Calculated properties

| Crystal | Space group | Case | Functional | Remark | Result |
|---|---|---|---|---|---|
| a-GaZnO (Ga:Zn = 5:1) | - | Ga atom (with a share of the trapped electrons; neighbours O at 1.89, 1.98 and 2.00 Å; nearest metal Zn at 2.54 Å; 2.34 Å from the defect) at interstitial H (charge -1; as a hydroxyl; nearest metals Zn at 2.3 Å, Ga at 2.3 Å, Ga at 2.4 Å, Ga at 2.7 Å and Ga at 3.0 Å) | r²SCAN ΔSCF | not checked against measurements; a learned potential made the glass; metals trap two of the electrons; includes a lasting rearrangement of the glass; without the cell's charged background, about 0.2 eV higher per unit of positive charge | core-level Ga 2p binding-energy shift (relative to its element's mean in the defect-free film) -0.61 eV |
| a-InZnO (In:Zn = 1:5) | - | Zn atom (with a share of the trapped electrons; neighbours O at 1.97, 2.04 and 2.10 Å; nearest metal Zn at 2.58 Å; 1.64 Å from the defect) at an O vacancy with one H 2.2 Å away (charge -1; as H on metal; the missing O was bonded to 4 Zn; the metals nearest to the vacant site are Zn at 1.6 Å, Zn at 1.6 Å, Zn at 1.9 Å, Zn at 2.3 Å and Zn at 3.4 Å) | r2SCAN | a learned potential made the glass; it may ionize in a larger cell; metals trap two of the electrons, and in HSE06 such forms are almost never as stable as charge +1 | gain of s electrons in the atom's sphere (relative to the same atom without the defect) 0.06 |
| Nb4N3 | I4/mmm | Ag on N's site, the lowest of the inequivalent sites | PBEsol on r²SCAN geometries | not checked against measurements | solution energy (against bulk Ag and N2) 8.70 eV |
| Ge(111):H (1 H per top Ge) | - | etch step (*Ge)SiI3 + HF(g) → *GeH + SiI3F(g) (HF breaking the last Si-Ge back bond), simulation box with 1.25 nm² in-plane area | HSE06-D3(BJ)//r²SCAN+rVV10 | r2SCAN+rVV10 missed its lab check on barriers; a lower path may exist | activation barrier (from the adsorbed state) 2.15 eV; transition-state energy (relative to the separated reactants) 1.94 eV; reverse barrier (from the adsorbed products) 2.54 eV |
| amorphous multicomponent oxide with In, Ga and Zn cations in a mole ratio of 5:1:3 | - | O atom (bonded to 2 In and 2 Zn; 3.05 Å from the defect) at an O vacancy holding two H (charge +2; as one H on metal and a hydroxyl; the missing O was bonded to 2 In, 1 Ga and 1 Zn; nearest metals In at 2.2 Å, Zn at 2.2 Å, In at 2.3 Å, Ga at 2.3 Å and In at 3.4 Å) | HSE06 on r²SCAN geometries | such values missed their lab check; a learned potential made the glass | quadrupole coupling C_Q of ¹⁷O 3.46 MHz |
| h-boron nitride | - | complex of a Si substitutional on B and a Be substitutional on B, at the measured lattice, charge -1, spin 1/2, about C1 symmetry, nucleus: N with 1 B at 1.40 Å, 1 Be at 1.57 Å and 1 Si at 1.66 Å, 1.66 Å from the atom with the most spin | PBEsol on HSE06 geometries | this charge is never the stable one | isotropic ¹⁴N hyperfine coupling a 10.9 MHz; axial ¹⁴N hyperfine coupling b (A∥ = a + 2b) 4.96 MHz; quadrupole coupling eQVzz/h of ¹⁴N -1.97 MHz; net spin on the atom (in its Voronoi cell) 0.091 electrons |
| RuCl2(CO)3* → RuCl(CO)3* + Cl* step on Al-terminated RuAl(100) at a CH3 precoverage of 5.6 nm⁻² | - | slab area 1.07 × 10⁻¹⁴ cm² per cell | optB88-vdW//rev-vdW-DF2 | the same calculation in rev-vdW-DF2 missed its lab check on clean surfaces' barriers; the layer rearranges into a higher form than its reference, and a lower one may exist | activation barrier from the adsorbed reactant 0.51 eV |
| α-Al2O3 | R-3c | N on O's site next to Si on Al's site, charge -1, spin 1/2, about C1 symmetry, nucleus: O with 1 Si at 1.76 Å and 3 Al at 1.88 to 2.07 Å, 1.76 Å from the atom with the most spin, mean of 2 alike | r²SCAN on HSE06 geometries | this charge is never the stable one; the sign means little, as η is near 1 | quadrupole coupling eQVzz/h of ¹⁷O 2.57 MHz |
| Mg/Ta co-doped tetragonal Hf0.5Zr0.5O2 (P42/nmc) with 3.12% Mg and 6.25% Ta on the cation sites | - | fully relaxed, single Zr15Hf14Ta2MgO64 SQS | r²SCAN+rVV10 | the tetragonal cell is distorted, and is tetragonal only on average; the atoms moved further after the cell was relaxed, which leaves some stress | volume per cation site 33.21 Å³ |
| zincblende indium(III) phosphide | F-43m, #216 | complex of a P-on-In antisite defect and a P-on-In antisite defect, charge +1, spin 1/2, about C1 symmetry, nucleus: In with 4 P at 2.54 to 2.67 Å, 2.55 Å from the atom with the most spin | HSE06 | this charge is never the stable one; the isotropic part lacks core polarization | isotropic ¹¹⁵In hyperfine coupling a 175 MHz; axial ¹¹⁵In hyperfine coupling b (A∥ = a + 2b) 11.1 MHz |
| Fe_Mo-V_Te defect pair in a free-standing 2H-MoTe2 monolayer | - | - | r²SCAN+rVV10 + spin-orbit coupling | such values missed their lab check | transition level above valence band (-1/-2) 1.39 eV; transition level below conduction band (-1/-2) -0.35 eV; transition level relative to the vacuum level (-1/-2) -3.56 eV |
| aminated monoclinic HfO2(001), with 3.8 bridging NH2 and 3.8 bridging OH per nm² | - | band of the O-H stretch of hydrogen-bonded OH bonded to two Hf (3 modes per cell) at the reacting site before the step N-H* + MoO2Cl2 → N-MoO2Cl* + HCl, 1.1 nm² cell | r²SCAN+rVV10 | such values missed their lab check in r2SCAN+rVV10 | harmonic wavenumber (intensity-weighted mean) 3069 cm-1; harmonic wavenumber with D in place of H 2240 cm-1 |
| the gas-phase reaction Ta(SiH3)Cl4 → TaCl4 + SiH3 | - | - | a collision-limit estimate on ωB97M(2)//PBE0-D3(BJ) | not checked against measurements | log10 of an upper bound on the high-pressure rate constant in s⁻¹ (200 °C) -2.9; log10 of an upper bound on the high-pressure rate constant in s⁻¹ (300 °C) 0.7 |
| nickel monosilicide | Pnma, #62 | Ag randomly substituted for Ni, defect-to-lattice-site ratio 3.1:100, corresponding to 6% of the nickel positions | r²SCAN on PBEsol geometries | - | density of states at the Fermi level 0.27 states/(eV atom) |
| silicon-I | - | complex of substitutional S and substitutional Pt, charge -1, spin 1/2, about Cs symmetry, nucleus: Si with 1 Pt at 2.35 Å and 3 Si at 2.35 to 2.37 Å, 2.35 Å from the atom with the most spin, mean of 2 alike | PBEsol on HSE06 geometries | this charge is never the stable one | net spin on the atom (in its Voronoi cell) 0.101 electrons |
| 4H-silicon carbide | P63mc, #186 | complex of a S substitutional on C and a B substitutional on C, 4H polytype, charge +1, on the C site with 4 Si at 1.89 Å and the C site with 4 Si at 1.88 to 1.90 Å, atom: B with 4 Si at 1.87 to 1.92 Å, part of the defect | HSE06 ΔSCF on r²SCAN geometries | such values missed their lab check, which had only other elements | core-level B 1s binding-energy shift (relative to B on Si's site at charge -1) -3.03 eV |